When the gas-phase dissociation W(CO)(PH3) → W(CO) + PH3 is calculated with B2GP-PLYP-D3(BJ)//ωB97X-D3(BJ) (remark: not checked against measurements; a ground state's spin is unsure), the BDE(0 K) is 1.82 eV.
When gaseous RhCp(CO)(NCMe) (name: (acetonitrile)(carbonyl)(cyclopentadienyl)rhodium) is calculated with ωB97M-V//ωB97X-D3(BJ), the C 2p character of the vertically ionized orbital is 47 %, the Rh 4d character of the vertically ionized orbital is 46 %, the O 2p character of the vertically ionized orbital is 4 % and the root-mean-square radius of the orbital emptied on vertical ionisation is 2.0 Å.
We ran PBE0-D3(BJ) on the gas-phase reaction GeCl(OH)3 → Ge(OH)3 + Cl and found that its BDE at 298 K is 396.9 kJ/mol and its ΔrS(298 K, 1 bar) is 138 J/(mol K).
We ran rev-vdW-DF2 on the Ru_n cluster (n = 4) adsorbed on a 1T-phase HfS2 monolayer (unreacted with the surface) (remark: the same calculation in r2SCAN+rVV10 missed its lab check; rests on an intact structure that is metastable against reacting with the surface; the flat form isn't level) and found that its energy of the heaped or upright form less the flat-lying form is 2.30 eV.
We ran PBE0-D3(BJ)/SMD//B3LYP-D4 on the reaction Si(OH)3-OGa(OH)2(H2O) + HF + H3O⁺ (aqueous Si–O cleavage, Ga silicate cluster model) (3 further explicit waters, etchant at 1 mol/L, its parts already together, associative path) (remark: this method missed its lab check; the change with temperature is unreliable; the metal has fewer neighbors than in many solids, so may react far more easily than its film; the metal may hold too few waters; forms with a further bridge, which can be much lower, were left out) and found that its per-bond log10 TST rate (rate in s⁻¹) for 1 M preassociated etchant at T = 80 °C is 3.9.
We ran r²SCAN+rVV10 on the reaction SiH4(g) → SiH3* + H* (dissociative adsorption) at the two atoms of one dimer (bare Si and bare Si) on clean Si(001)-2×1, with one C atom just under the site (2.36 nm² cell) (remark: not checked against measurements) and found that its adsorption energy prior to reaction, negative for binding is -0.39 eV and its reaction energy from separated reactants to product is -2.42 eV.
We ran RPBE//r²SCAN+rVV10 on the reaction HfCl4 → HfCl3* + Cl* (dissociative adsorption) on pristine Cu(111) surface (0.88 nm² cell) (remark: r2SCAN+rVV10 missed its lab check on barriers) and found that its activation energy from the adsorbed state is -0.04 eV, its apparent activation energy (TS relative to the separated reactants) is 0.82 eV, its E_a,rev is 0.10 eV and its overall energy barrier (largest rise from any state to a later one) is 0.86 eV.
When the Au_i defect in low quartz (silica) (charge 0, spin 1/2, about C1 symmetry, nucleus: O with 2 Si at 1.61 to 1.62 Å, 3.1 Å from the atom with the most spin) is calculated with HSE06 (remark: this charge is never the stable one), the l = 1 component of the spin population in the atom's PAW sphere is 0.008 electrons.
When Ni3Sn (space group Pmmn) (with the a axis shorter than b) is calculated with RPBE + Boltzmann transport (remark: the same calculation in r2SCAN missed its lab check), the a-axis phonon-limited resistivity at 295 K is 7.84 μΩ-cm, the phonon-limited electrical resistivity along b at 295 K is 10.8 μΩ-cm, the phonon-limited electrical resistivity along c at 295 K is 8.64 μΩ-cm and the directionally averaged electron-phonon resistivity at 295 K is 8.94 μΩ-cm.
When gas-phase fragmentation of the CoF2Cl⁻ anion to CoFCl⁻ and atomic fluorine is calculated with ωB97M-V//ωB97X-D3(BJ) (remark: not checked against measurements), the dissociation energy (T = 0 K) is 4.70 eV.
When a C atom (bonded to H and 2 N) of intact adsorbed imidazole on p(2×1)-O/Mo(110) (0.5 ML, threefold hollow) (coverage 0.89 per nm²) is calculated with PBEsol ΔSCF on r²SCAN+rVV10 geometries (remark: its lab check passed, but had no case like this; at best metastable, as a reacted form is lower), the C 1s binding energy (referenced to the Fermi level, calibrated to one measured line) is 286.25 eV.
When gaseous Ti(vinyl)Cl3 (name: trichloro(vinyl)titanium) is calculated with B2GP-PLYP-D3(BJ)//ωB97X-D3(BJ) (remark: not checked against measurements), the vertical ionisation energy (VIE) is 10.54 eV, the adiabatic IE with rearrangement upon ionization is 9.14 eV, the vertical electron affinity is 1.69 eV, the adiabatic electron affinity EA_ad is 2.20 eV and the anion VDE is 2.57 eV.
When a C atom (bonded to 3 H and C; one of 2 alike) of intact adsorbed iPrOH on amorphous InGaZnO4 with 6.9 OH per nm² (coverage 0.86 per nm²) is calculated with r²SCAN+rVV10 (remark: one small patch, and a learned potential made the glass; the surface is metastable, as it has a lower form), the C-H bond distance is 1.09 Å, the interatomic distance between bonded C atoms is 1.51 Å and the height along the surface normal, measured from the adsorbate-free slab's topmost heavy atom is 1.0 Å.
When the reaction Si-C + HBr → Si-Br + H-C of one molecule with one Si-C bond in hydrogenated amorphous silicon carbonitride (SiCN:H) with 39% H (modelled as Si36N22C28H54) (at one 1.89 Å bond picked for a low transition state, with the attacked Si bonded to 1 H, 2 N and 1 C, and the leaving C to 1 H and 3 Si at angles of 99°, 112° and 124° to the bond, with the molecule beside it, before it reacts) is calculated with r²SCAN+rVV10 (remark: the glass is a bond-switching model), the distance between the attacked Si and the leaving C is 1.88 Å, the d(Si–Br) between the attacked atom and the Br from the molecule is 4.25 Å, the distance of the transferred hydrogen atom from the molecule's bromine atom is 1.47 Å and the interatomic distance between the departing C and the migrating H is 3.62 Å.
When C6* chain scission to CCCC* and C2* over Al-terminated RuAl(100) (chain-C6: a chain of bare carbon atoms) is calculated with r²SCAN+rVV10//rev-vdW-DF2 (remark: the same calculation in rev-vdW-DF2 missed its lab check), the barrier height from the adsorbed reactant to the transition state is 1.30 eV.
We ran scalar-relativistic CCSD(T) on an isolated pair of neutral Cr and In atoms (lowest electronic state found, relative to the separate atoms) (remark: not checked against measurements) and found that its pair potential V(r) at r = 0.7 Å is 592.9 eV, its pair potential V(r) at r = 0.8 Å is 358.0 eV, its pair potential V(r) at r = 0.9 Å is 228.2 eV, its pair potential V(r) at r = 1 Å is 150.9 eV, its pair potential V(r) at r = 1.1 Å is 101.6 eV and its pair potential V(r) at r = 1.4 Å is 31.13 eV.
When the reaction Al(N(CH3)2)2(Me-amd)* → Al(N(CH3)2)2* + Me-amd* on Al/Co-terminated CoAl(110) (Me-amd: N,N'-dimethylacetamidinate) is calculated with harmonic transition-state theory on optB88-vdW//rev-vdW-DF2 (remark: the same calculation in rev-vdW-DF2 missed its lab check on barriers; the program warned about an electronic state), the base-10 logarithm of the forward reaction rate constant in s⁻¹ at 200 °C is 8.7, the base-10 logarithm of the forward reaction rate constant in s⁻¹ at 300 °C is 9.4, the base-10 logarithm of the forward reaction rate constant in s⁻¹ at 400 °C is 9.9, the log10 k_b (s⁻¹ per site, unit coverages) at 300 °C is 4.8 and the log10 of the reactive uptake coefficient per gas-surface collision at T = 300 °C is 0.0.
When a Si atom (bonded to 4 O at 1.60 to 1.63 Å; 5.5 Å into the amorphous SiO2 from the electrode's outer plane) in a stack of Ru(0001)/a-SiO2/Ru(0001) stack with 1.1 extra O atoms per nm² is calculated with r²SCAN ΔSCF (remark: atoms' shifts narrowly missed their lab check; one small model of the interface; the shift's zero is unsure by a few tenths of an eV; the frozen core made Si's shifts 12% too large in test molecules), the Si 2p binding energy shift relative to the average in amorphous SiO2 at 3 to 5.5 Å from the metal is -0.19 eV.
When K migration by the interstitial mechanism in wurtzite ZnO (space group P63mc) (path: the lowest for long-range travel within one plane, charge +1) is calculated with r2SCAN (remark: not checked against measurements), the migration barrier is 0.44 eV.
We ran HSE06 on r²SCAN geometries on an O atom (bonded to 3 In and 1 Ga at 1.92 to 2.42 Å) (the higher in coupling of 2 such) in a-In-Ga-O (cation ratio In:Ga = 3:1) (defect-free, quenched sample 3) (remark: such values missed their lab check; a learned potential made the glass) and found that its ¹⁷O quadrupole coupling constant (C_Q) is 5.05 MHz.
When gaseous TiCp(OH)2⁻ (triplet, anion of: (cyclopentadienyl)dihydroxotitanium) is calculated with PBE0-D3(BJ)//ωB97X-D3(BJ) (remark: the singlet is spin-contaminated, so the true gap may differ much; a ground state's spin is unsure), the E(singlet) − E(triplet) is 0.17 eV.
When the reaction MoO2Cl2 → MoO2Cl* + Cl* at a full inhibitor layer of acetylacetone (enol) (bound by Hacac → C5H7O2* + ½ H2; 2.5 per nm²), less one molecule per cell, on clean ruthenium (0001) surface (1.57 nm² cell, gas at 10 Pa) is calculated with transition-state theory on rev-vdW-DF2//r²SCAN+rVV10 (remark: not checked against measurements; an upper limit; with estimated vibrations), the log10 of the site-normalized net reaction rate in s⁻¹ at 250 °C, with competing channels neglected is 4.2, the log10 of the site-normalized net reaction rate in s⁻¹ at 400 °C, with competing channels neglected is 4.2 and the log10 of the site-normalized net reaction rate in s⁻¹ at 550 °C, with competing channels neglected is 3.8.
When an O atom (bonded to 2 In, 1 Ga and 1 Zn; 3.26 Å from the defect) at an O vacancy holding two H (charge +2; as one H on metal and a hydroxyl; the missing O was bonded to 1 In, 1 Ga and 1 Zn; nearest metals Ga at 1.8 Å, Zn at 2.1 Å, In at 2.1 Å, Ga at 3.0 Å and Zn at 3.6 Å) in amorphous In-Ga-Zn oxide (In:Ga:Zn = 2:1:1) is calculated with r2SCAN (remark: not checked against measurements; a learned potential made the glass; includes a lasting rearrangement of the glass; without the cell's charged background, about 0.2 eV higher per unit of positive charge; with the core hole its sign may differ), the O 1s binding energy shift without final-state effects, relative to the O average in the defect-free film is 0.10 eV and the initial-state chemical shift of the O 1s XPS binding energy from the same atom's defect-free value is -0.10 eV.
When an N vacancy near the interface of Si4O5N2 on Si(001) (4.1 Å into the amorphous Si4O5N2 from interface 1, at a site bonded to 3 Si) is calculated with HSE06 (remark: one site in one model; a metastable level; the defect moves or rebonds away from this site; includes a wider rearrangement of the stack; this method missed its lab check), the (+1/0) charge transition level above the Si VBM is 1.01 eV, the E_c − E(+1/0), Si is 0.12 eV, the (+1/0) charge transition level above the VBM of amorphous Si4O5N2 is 3.37 eV and the separation between the amorphous Si4O5N2 conduction-band edge and the +1/0 trap level, E_C − E_t is 2.63 eV.
We ran r²SCAN-D4//ωB97X-D3(BJ) on the gas-phase ion-pair formation e⁻ + Pt(C2H4)(CO)2 → Pt(CO)2⁻ + C2H4⁺ + e⁻ (remark: not checked against measurements) and found that its thermodynamic energy threshold E_thr at 0 K is 10.24 eV.
When the gas-phase dissociation WOCl4(AsH3)⁺ (in loosely held pieces) → WCl4(AsH3) + O⁺ is calculated with ωB97M-V//ωB97X-D3(BJ) (remark: not checked against measurements; DFT may falsely share the charge between the ion's pieces), the dissociation energy (T = 0 K) is 10.08 eV.
We ran r2SCAN on Y2Rh3Ge (space group R-3m) (r2SCAN structure) and found that its ρλ along the a axis at constant λ is 20.1 ×10⁻¹⁶ Ω m², its ρ₀λ product along c (constant mean free path approximation) is 8.17 ×10⁻¹⁶ Ω m² and its ratio λ/⟨σ⟩ of mean free path to direction-averaged conductivity (constant λ) is 13.5 ×10⁻¹⁶ Ω m².
We ran HSE06 on the V_O–V_Sn complex in rutile tin dioxide (charge -1, spin 1/2, about C1 symmetry) and found that its integrated spin density summed over all O sites is 1.01 electrons and its integrated spin density summed over all Sn sites is -0.01 electrons.
We ran r2SCAN on wurtzite GaN with 8.33% Mg and 8.33% Zr on the cation sublattice ((0001) film at 0% biaxial strain, one quasi-random Ga40Mg4Zr4N48 cell, single domain) (remark: the same calculation in r2SCAN+rVV10 missed its lab check) and found that its effective thin-film piezoelectric coefficient d33,f (substrate-clamped, along the surface normal) is 3.71 pm/V.
We ran r²SCAN+rVV10 on r²SCAN geometries on one excess Al atom in hydrogenated a-SiCN at 39 at.% H (charge +1, Fermi level at mid-gap, mean over cells' lowest sites) (remark: not checked against measurements; the glass is a bond-switching model; the glass settled further in some cells) and found that its solution energy relative to bulk Al is 0.22 eV and its E_sol vs. isolated Al atom is -3.51 eV.
We ran transition-state theory on rev-vdW-DF2//r²SCAN+rVV10 on the reaction O-H* + Hf(NMe2)4 → O-Hf(NMe2)3* + HNMe2 (Hf(NMe2)4 = tetrakis(dimethylamido)hafnium) on amorphous TiO2 with 4.1×10¹⁴ OH/cm² (1.46 nm² cell, gas at 10 Pa) (remark: not checked against measurements; one patch of a glass that a learned potential made) and found that its Arrhenius-form activation energy for release of the gaseous product from the surface at 250 °C is 1.11 eV and its log10 of the desorption rate constant of the gaseous product in s⁻¹ at 250 °C is 7.3.
When Si–C bond hydrolysis of the low-k SiCOH model cluster Si(OH)2F-CH3 in liquid water (3 further explicit waters, in pure water, an alternative to the lowest path found, associative path) is calculated with PBE0-D3(BJ)/SMD//B3LYP-D4 (remark: this method missed its lab check), the Gibbs free energy barrier at 25 °C (largest rise from the reactants or any preceding minimum) is 177.8 kJ/mol.